Calculated properties

With ωB97X-D3(BJ), we obtain for the product adduct in the gas-phase ligand-exchange reaction of W(CH₃)₆ with BH₃ to give WH(CH₃)₅ and BH₂CH₃ (singlet) a W-C distance (bond that the reaction breaks) of 3.74 Å, a W-C Mayer bond order (bond that the reaction breaks) of 0.00, a B-H distance (bond that the reaction breaks) of 1.32 Å, a B-H Mayer bond order (bond that the reaction breaks) of 0.49, a W-H distance (bond that the reaction forms) of 1.89 Å and a W-H Mayer bond order (bond that the reaction forms) of 0.43.